Crystal  Space group  Method  Magnetic moment [μB/atom]
NaAlH4  I41/a  HSE  0.00